formula & space group & functional & result \\
\hline
AgHg$_{2}$InTe$_{4}$ & I$\bar{4}$2m & r2SCAN+rVV10 & Ag root mean square displacement (1D RMSD) at 0 K 0.055 angstrom; Hg root mean square displacement (1D RMSD) at 0 K 0.049 angstrom; In root mean square displacement (1D RMSD) at 0 K 0.045 angstrom; Te root mean square displacement (1D RMSD) at 0 K 0.043 angstrom \\
La$_{2}$Cu(SeO$_{3}$)$_{4}$ & P2$_{1}$/c & DFT-r2SCAN & La root mean square displacement (1D RMSD) at 0 K 0.035 angstrom; Cu root mean square displacement (1D RMSD) at 0 K 0.047 angstrom; Se root mean square displacement (1D RMSD) at 0 K 0.042 angstrom; O root mean square displacement (1D RMSD) at 0 K 0.067 angstrom \\
KBiTe$_{2}$ & R$\bar{3}$m & r2SCAN+rVV10 & K root mean square displacement (1D RMSD) at 0 K 0.066 angstrom; Bi root mean square displacement (1D RMSD) at 0 K 0.039 angstrom; Te root mean square displacement (1D RMSD) at 0 K 0.042 angstrom \\
half-Heusler HfCoBi & F-43m & DFT-r2SCAN & Hf root mean square displacement (1D RMSD) at 0 K 0.029 angstrom; Co root mean square displacement (1D RMSD) at 0 K 0.038 angstrom; Bi root mean square displacement (1D RMSD) at 0 K 0.028 angstrom \\